Computed values

* monoclinic Ag₂Sc₂Sr₂TeSe₅ (Cm, #8): HSE median of the optical transition energies 5.359 eV
* tetragonal Ti-Fe-Al compound TiFe₂Al₅ (I4/mmm, #139), (100) surface plane, film 7.8 angstroms in thickness: r²SCAN vacuum work function 4.39 eV
* cubic Ti-Rh compound Ti₅Rh₃ (Im3̄m, #229), v_{Rh}× defect, periodic cell with 32 atoms: r²SCAN density of states within about 0.4 eV of the Fermi energy 1.040 states/eV per atom
* orthorhombic Ru-Ga-Al compound Ru₃GaAl₂ (Cmmm, #65): OFR2 (remark: doubtful: it includes the strain energy of another functional's geometry) formation energy per atom -0.53 eV atom⁻¹
* tetragonal Y₂SiSe (I4₁/amd, #141), (001) surface plane, film 8.6 angstroms in thickness: MACE-MPA-0 (machine-learned potential) surface energy γ 0.75 J/m²
* La3CuO6, (110) film, about 10 Å thick (on the ordered crystal's own axes), with Se for the outermost O: GGA-PBEsol CBM depth below vacuum 5.18 eV
* cubic Mg-Ga compound Mg₃Ga (Pm3̄m, #221), (111) surface plane, film 12.4 angstroms in thickness: r²SCAN surface energy γ 0.60 J/m²
* hexagonal sodium beryllium phosphide (NaBeP) (P6̄m2, #187), (112̄0) surface plane, film 20.1 angstroms in thickness: GGA-PBEsol IP 4.04 eV
* tetragonal molybdenum boride (Mo₃B₂) (P4/mbm, #127): LDA density of states within about 0.4 eV of the Fermi energy 0.522 states/eV per atom
* orthorhombic Au-Ag-In compound Au₃Ag₂In (Pmmn, #59), Au_{Ag}× defect, periodic cell with 24 atoms: r²SCAN+D3(BJ) density of states within about 0.4 eV of the Fermi energy 0.258 states/eV per atom
* trigonal rubidium silver platinum fluoride (RbAgPtF₆) (P312, #149), Liᵢ× defect, periodic cell with 27 atoms: mBEEF (remark: doubtful) total spin magnetic moment of the cell 0.482 Bohr magnetons, highest spin moment of any atom 0.098 Bohr magnetons
* IrF4 (Fdd2), (010) surface, 16.7 Å film: HSE surface energy γ 0.67 J/m²